| formula | symmetry | theory | result |
|---|---|---|---|
| rhombohedral SrNiMnZn | R3m, no. 160 | HSE06 | calculated band gap 0.00 eV |
| tetragonal Pd3FeAg2 | P4/mmm, no. 123 | r2SCAN | frequency of the lowest Γ-point optical mode (negative values denote imaginary frequencies) 71.71 cm-1 |